Simulation summary

transition-state theory with Eckart tunneling on r²SCAN-D4//ωB97X-D3(BJ) gives the gas-phase silylation Mo((CH3)3CN)2(N(CH3)2)2 + SiH4 → Mo((CH3)3CN)2(N(CH3)2)(SiH3) + HN(CH3)2 (remark: not checked against measurements) a log10 of the rate constant in cm³ molecule⁻¹ s⁻¹ (100 °C, high-pressure limit) of -31.3, a log10 of the rate constant in cm³ molecule⁻¹ s⁻¹ (200 °C, high-pressure limit) of -27.6, a log10 of the rate constant in cm³ molecule⁻¹ s⁻¹ (300 °C, high-pressure limit) of -25.1 and a log10 of the rate constant in cm³ molecule⁻¹ s⁻¹ (400 °C, high-pressure limit) of -23.4.
PBE0-D3(BJ) predicts that the gas-phase reaction ZnMe(NHtBu) → ZnMe + NHtBu has a Zn-N distance to the leaving ligand in the reactant of 1.804 Å, a total Wiberg-Mayer bond order to the leaving ligand of 0.50, a relaxed force constant of the bond that breaks of 344 N/m, a Bader charge on the leaving ligand in the reactant of -0.56 e and an electronic dissociation energy to unrelaxed fragments of 332 kJ/mol.
r²SCAN+rVV10 predicts that the reaction [C6H5N]H* + MoCl5 → [C6H5N]MoCl4* + HCl at a full inhibitor layer of aniline (bound by aniline → C6H6N* + ½ H2; 2.6 per nm²) on bare (110) face of molybdenum (surface cell area 1.54 nm²) (remark: not checked against measurements; the adsorbed precursor is ionized, so this holds only at about one per cell) has an activation barrier (from the adsorbed state) of 1.76 eV.
r²SCAN+rVV10 gives the reaction SiH3CH3(g) → SiH3* + CH3* (dissociative adsorption) at neighbouring atoms of two dimers in one row (bare Si and bare Si) on H/Si(001)-(2×1), H-covered everywhere but the reaction site (2.36 nm² supercell) a length of the new Si-Si bond in the product of 2.34 Å and a length of the new C-Si bond in the product of 1.89 Å.